Computed values

- gas-phase reaction SiH3(NSi2H6) + HF → SiH2F(NSi2H6) + H2, NSi2H6: disilylamido: CCSD(T)//PBE0-D3(BJ) heat of reaction at 298 K (ΔH, negative if exothermic) -137.8 kJ mol⁻¹
- single molybdenum adatom on molybdenum (110) with iridium on a quarter of the top-layer lattice sites: transition-state theory on PBEsol with r2SCAN+rVV10's prefactor (remark: not checked against measurements; the added element's arrangement is assumed) surface-diffusion hop rate per path, lowest-barrier direction, 25 °C 4.1e-07 s⁻¹, surface-diffusion hop rate per path, lowest-barrier direction, 100 °C 0.0026 s⁻¹, surface-diffusion hop rate per path, lowest-barrier direction, 250 °C 54 s⁻¹, surface-diffusion hop rate per path, lowest-barrier direction, 400 °C 14000 s⁻¹
- B-doped rocksalt Al0.75Sc0.25N with 12.5% of the cation sites substituted, stress-free, one quasi-random Al30Sc12B6N48 cell: r2SCAN (remark: not checked against measurements) a-axis length 4.198 Å
- amorphous SiO2 surface bearing 4.1 OH groups per nm², Mo(CO)6 adsorbed on a full inhibitor layer of CF3COOH (bound by CF3COOH + OH* → C2O2F3* + H2O; 3.4 per nm²), less one molecule per cell,, 1.45 nm² cell: transition-state theory on HSE06-D3(BJ)//r2SCAN+rVV10 (remark: not checked against measurements; one patch of a glass that a learned potential made; the slab has a lower form; with estimated vibrations) Arrhenius activation energy of molecular desorption at 250 °C 0.51 eV, common logarithm of k_des in s⁻¹ for the molecularly adsorbed species leaving intact at 150 °C 10.4, common logarithm of k_des in s⁻¹ for the molecularly adsorbed species leaving intact at 250 °C 11.6, common logarithm of k_des in s⁻¹ for the molecularly adsorbed species leaving intact at 350 °C 12.3
- single Ru atom on free-standing ML 1H-MoTe2 with one empty Te column, where it lands, in a periodic sheet of 61 atoms: r2SCAN+rVV10 absolute HOMO level on the vacuum scale, atom side -5.04 eV, LUMO energy relative to the vacuum level on the atom's side -4.19 eV
- Cl substituting for Si at the coincidence interface of C54 TiSi2(001) with Ru(0001), one solute atom per 0.79 nm², matched at 1:3 surface cells, rotated by 29.9°, Ru strained by 2% and 1.4%, with a the shortest axis and c the longest: r2SCAN (remark: not checked against measurements; an idealized interface, with no sites tried inside the Ru) min E_seg vs. substitutional solute in bulk TiSi2 (E_seg < 0: segregation favored) -0.29 eV
- H-capped germanium (100)-(2×1) surface, one H on each atom of the dimers, reaction Ge-H* + GeCl4 → Ge-Cl* + GeHCl3, 1.28 nm² cell, gas at 10 Pa: transition-state theory on rev-vdW-DF2//r2SCAN+rVV10 (remark: this method missed its lab check on sticking probabilities; with estimated vibrations) Arrhenius activation energy referenced to the adsorbed state at 250 °C 0.94 eV, log10 k_fwd (k_fwd in s⁻¹, adsorbed reactant) at 250 °C 3.3, log10 of the back-reaction rate constant in s⁻¹ at 250 °C 0.6, decadic logarithm of the reaction probability per incident molecule at 250 °C -10.5
- missing O atom near the interface of amorphous Al2O3 with amorphous InGaZnO4, 1.6 Å into the amorphous InGaZnO4 from interface 2, at a site bonded to 2 In + 2 Zn: HSE06 (remark: one site in one model) net spin polarization N↑ − N↓ in charge state +2 0.00 μB, shortest Zn-In distance across the vacancy in charge state +2 3.00 Å
- gaseous Ta(NtBu)H(NMe2)2: PBE0-D3(BJ) min. d(Ta-N) (central atom–ligand) 1.759 Å, largest Ta-N separation between central Ta and a ligand N 1.980 Å, r(Ta-H) between the central atom and the ligand 1.796 Å, partial charge on the central Ta from IAO population analysis 1.27 e, Bader charge of the central Ta atom 2.42 e
- reaction Al(N(CH3)2)2(Cp)* → Al(N(CH3)2)(Cp)* + N(CH3)2* on Al-terminated θ-CuAl2(001): optB88-vdW//rev-vdW-DF2 (remark: this method puts whole depositions too far uphill) reaction energy relative to isolated adsorbed species, without coadsorbate interactions -0.01 eV
- wurtzite-type Al0.67Sc0.33N(0001) capacitor with Ti-terminated TiN(111) electrodes at zero bias, 8 cation planes thick, ordered alloy with zigzag chains of the rarer cation, at -1% biaxial strain, rock-salt TiN strained to fit the film, abrupt single-domain model: r2SCAN+rVV10 (remark: not checked against measurements; the electrode is strained by up to 6.5%) internal electric field along the film normal (positive along the polarization) 6.3 MV/cm
- CH2CHCH* -> CHCHCH* + H* on RhSi(011) with the MnP structure, Si-terminated, in the b < a < c setting: r2SCAN+rVV10//rev-vdW-DF2 (remark: the same calculation in rev-vdW-DF2 missed its lab check) activation barrier relative to the adsorbed reactant 0.74 eV
- bare NiAl(110), P atom (bonded to 2 Ni and 2 Al of the surface) of reacted PCl3 (split into P (on Al and Ni) and 3 × Cl (on Al and Ni)), coverage 1.08 per nm²: r2SCAN+rVV10 (remark: other products may be lower) shortest adsorbate–surface P–Ni distance 2.23 Å, length of the longest bond from phosphorus to surface nickel 2.25 Å, shortest adsorbate–surface P–Al distance 2.42 Å, length of the longest bond from phosphorus to surface aluminum 2.48 Å, vertical offset Δz from the highest non-H atom of the pre-adsorption surface 1.5 Å
- a-In-Ga-O (cation ratio In:Ga = 1:2), O atom (bonded to 2 Ga; to 1 In and 2 Ga without the defect; 1.75 Å from the defect) at interstitial H (charge -1; as a hydroxyl; nearest metals In at 2.6 Å, In at 2.8 Å, Ga at 2.9 Å, Ga at 3.0 Å and Ga at 3.4 Å): LAK on r2SCAN geometries (remark: such values missed their lab check; a learned potential made the glass; metals trap two of the electrons, and in HSE06 such forms are almost never as stable as charge +1) ¹⁷O quadrupole coupling C_Q (eQV_zz/h) 3.93 MHz
- H-covered Si(001)-2×1, band of the Ge-H stretch of GeH bonded to three Si (one mode per cell) at the reacting site before the step BH3(g) + H* → BH2* + H2(g) (at a surface Ge atom next to Si), 2.4 nm² cell: PBEsol average length of the stretching bonds 1.546 Å
- Cl⁺ elimination from SbOCl⁺ in vacuum to yield SbO: ωB97M-V//ωB97X-D3(BJ) (remark: not checked against measurements) 0 K dissociation energy 6.50 eV
- ZnCl2 + H2O dissociation channel of the isolated ZnCl2(OH2) molecule: PBE0-D3(BJ)//ωB97X-D3(BJ) (remark: not checked against measurements) ΔE_diss(0 K) 0.53 eV
- near-interface Si dangling bond with two O and one Si back-bonds at SiO2 on Si(111), 1.4 Å into the amorphous SiO2 from interface 1: r2SCAN (remark: one site in one model; shallow levels aren't counted) charge state of lowest formation energy with EF at the silicon valence band edge 1 e, thermodynamically stable charge state for EF at the Si CBM 0.00 e
- beta-CuPd, r2SCAN structure: r2SCAN with spin–orbit coupling areal ballistic conductance for transport normal to the (001) plane 0.805 ×10¹⁵ S/m², areal ballistic conductance for transport normal to the (110) plane 0.703 ×10¹⁵ S/m², areal ballistic conductance for transport normal to the (111) plane 0.740 ×10¹⁵ S/m²
- *CH2CH → *CH2C + *H over Ru(10-15): r2SCAN+rVV10//rev-vdW-DF2 (remark: the same calculation in rev-vdW-DF2 missed its lab check) activation barrier relative to the adsorbed reactant 0.34 eV
- amorphous Al2O3 surface bearing 7.2 OH groups per nm², reaction O-H* + AlMe3 → O-AlMe2* + CH4 (AlMe3 = trimethylaluminium), 1.11 nm² cell: optB88-vdW//r2SCAN+rVV10 (remark: r2SCAN+rVV10 missed its lab check on barriers; a lower path may exist; includes a surface proton's move; one patch of a glass that a learned potential made; the slab has a lower form) activation barrier from the adsorbed state 0.31 eV
- amorphous In-Ga-Zn-O (In:Ga:Zn = 4:2:3), O atom (neighbours Zn at 1.90 Å (which has 4 O), Zn at 1.95 Å (4 O), In at 2.20 Å (5 O), In at 2.32 Å (6 O); 2.52 Å from the defect) at an O vacancy holding one H (charge -1; as H on metal; the missing O was bonded to 1 In, 1 Ga and 2 Zn; nearest metals In at 1.4 Å, In at 2.1 Å, In at 2.1 Å, Zn at 3.0 Å and Ga at 3.4 Å): r2SCAN (remark: not checked against measurements; a learned potential made the glass; metals trap two of the electrons, and in HSE06 such forms are almost never as stable as charge +1; without the cell's charged background, about 0.2 eV higher per unit of positive charge; with the core hole its sign may differ) initial-state O 1s core-level binding energy shift relative to the O average in the defect-free film -0.28 eV, O 1s binding energy shift without final-state effects, relative to the same atom in the absence of the defect -0.61 eV
- Ca2AgSi3 (space group Fmmm), r2SCAN structure, axes a < b < c: HSE06 + Boltzmann transport with a constant mean free path (remark: the same calculation in r2SCAN missed its lab check; the mean Hall coefficient's sign depends on the scattering that is assumed; so anisotropic that a polycrystal's value can lie far from the mean) ordinary RH at 295 K (H ∥ a, low-field limit, negative if electron-like) -5.34 ×10⁻¹⁰ m³/C, ordinary Hall effect (OHE) coefficient in a weak b-axis magnetic field at 295 K (negative for electrons) -18.3 ×10⁻¹⁰ m³/C, low-field ordinary Hall coefficient RH at 295 K for B ∥ c 14.8 ×10⁻¹⁰ m³/C, ordinary RH at 295 K (low-field limit, directional average, negative if electron-like) -2.94 ×10⁻¹⁰ m³/C
- electron-attachment-induced dissociation of gaseous BCl2(NSi2H6) into Cl and isomerized BCl(NSi2H6)⁻: r2SCAN-D4//ωB97X-D3(BJ) (remark: not checked against measurements) thermochemical onset at 0 K 2.40 eV